Formula  System  Functional  Remark  Thermochemical threshold energy at 0 K [eV]
gas-phase dissociative electron attachment e⁻ + BCl2(NHMe) → BCl(NHMe)⁻ + Cl  -  r2SCAN-D4//ωB97X-D3(BJ)  not checked against measurements  4.57
dissociative (e,2e) ionization of gas-phase Ru(NH<sub>3</sub>) to Ru⁺ and neutral NH<sub>3</sub>  -  r2SCAN-D4//ωB97X-D3(BJ)  not checked against measurements; a ground state's spin is unsure; an atom's spin-orbit lowering may be too small  7.96
the gas-phase dissociative electron attachment e⁻ + SnH2(py) → SnH2⁻ + pyridine  py: pyridine  PBE0-D3(BJ)//ωB97X-D3(BJ)  not checked against measurements  -0.28
gas-phase dissociative electron attachment e⁻ + SiEt(NMe2) → Si(NMe2) + C2H5⁻  -  B2GP-PLYP-D3(BJ)//ωB97X-D3(BJ)  not checked against measurements  3.13
gas-phase dissociative ionization e⁻ + Zr(NEt2) → Zr + NEt2⁺ (rearranged) + 2 e⁻  -  PBE0-D3(BJ)//ωB97X-D3(BJ)  not checked against measurements; a ground state's spin is unsure; an atom's spin-orbit lowering may be too small  8.63
the gas-phase dissociative electron attachment e⁻ + HfCl2(NMe2)2 → HfCl(NMe2)2 + Cl⁻  -  r2SCAN-D4//ωB97X-D3(BJ)  not checked against measurements  1.89
gas-phase EI fragmentation pathway CoCl<sub>2</sub>(OH<sub>2</sub>) + e⁻ → CoCl(OH<sub>2</sub>) + Cl⁺ + 2e⁻  -  PBE0-D3(BJ)//ωB97X-D3(BJ)  not checked against measurements  16.81
gas-phase ion-pair formation e⁻ + YH(vinyl)2 → Y(vinyl)2⁺ + H⁻ + e⁻  -  CCSD(T)//ωB97X-D3(BJ)  not checked against measurements  7.77
reaction IrO<sub>2</sub>Cl(g) + e⁻ → IrO<sub>2</sub>⁻(g) + Cl(g)  -  ωB97M-V//ωB97X-D3(BJ)  not checked against measurements  -0.18
gas-phase dissociative electron attachment e⁻ + In(hfac) → In + hfac⁻  hfac: hexafluoroacetylacetonato  ωB97M-V//ωB97X-D3(BJ)  not checked against measurements  0.23
gas-phase dissociative ionization e⁻ + InEt2(hmds) → InEt2 + hmds⁺ (rearranged) + 2 e⁻  hmds: bis(trimethylsilyl)amido  B2GP-PLYP-D3(BJ)//ωB97X-D3(BJ)  not checked against measurements  9.35
gas-phase EI fragmentation pathway CuFCl + e⁻ → CuF + Cl⁺ + 2e⁻  -  PBE0-D3(BJ)//ωB97X-D3(BJ)  not checked against measurements; the double hybrid and the other functionals disagree  16.00
gas-phase ion-pair formation e⁻ + Zn(Me-amd) → Zn⁺ + Me-amd⁻ + e⁻  Me-amd: N,N'-dimethylacetamidinato  PBE0-D3(BJ)//ωB97X-D3(BJ)  not checked against measurements  8.89
gas-phase dissociative ionization e⁻ + InMe(OH)2 → InMe(OH) + OH⁺ + 2 e⁻  -  ωB97M-V//ωB97X-D3(BJ)  not checked against measurements  16.72
gas-phase DEA pathway of SnF<sub>4</sub>(AsH<sub>3</sub>) with SnF<sub>4</sub>⁻ as the ionic fragment and AsH<sub>3</sub> as the neutral fragment  -  PBE0-D3(BJ)//ωB97X-D3(BJ)  not checked against measurements  -2.01
gas-phase EI fragmentation pathway CrOBr<sub>3</sub> + e⁻ → CrBr<sub>3</sub> + O⁺ + 2e⁻  -  r2SCAN-D4//ωB97X-D3(BJ)  not checked against measurements  18.43
the gas-phase dissociative electron attachment e⁻ + AlMeI2 → AlI2 + CH3⁻  -  B2GP-PLYP-D3(BJ)//ωB97X-D3(BJ)  not checked against measurements  3.36
gas-phase dissociative ionization e⁻ + NbO(OMe) → NbO + OCH3⁺ (rearranged) + 2 e⁻  -  PBE0-D3(BJ)//ωB97X-D3(BJ)  not checked against measurements  11.34
the gas-phase dissociative electron attachment e⁻ + TiCpBr2 → TiCpBr⁻ + Br  -  B2GP-PLYP-D3(BJ)//ωB97X-D3(BJ)  not checked against measurements; a ground state's spin is unsure  3.27
gas-phase EI fragmentation pathway In(O)H + e⁻ → InH + O⁺ + 2e⁻  -  r2SCAN-D4//ωB97X-D3(BJ)  not checked against measurements  17.27
the gas-phase dissociative ionization e⁻ + NbF2Cl3 → NbFCl3 + F⁺ + 2 e⁻  -  PBE0-D3(BJ)//ωB97X-D3(BJ)  not checked against measurements  22.05
the gas-phase dissociative electron attachment e⁻ + CClBr2 → CClBr + Br⁻  -  B2GP-PLYP-D3(BJ)//ωB97X-D3(BJ)  not checked against measurements  -0.92
dissociative attachment process e + WSCl<sub>4</sub> → Cl⁻ + WSCl<sub>3</sub> in the gas phase  -  PBE0-D3(BJ)//ωB97X-D3(BJ)  not checked against measurements  -0.58
non-resonant production of the fragment ion pair Ag⁻ + NH<sub>3</sub>⁺ by electron impact on gaseous Ag(NH<sub>3</sub>)  -  ωB97M-V//ωB97X-D3(BJ)  not checked against measurements  9.27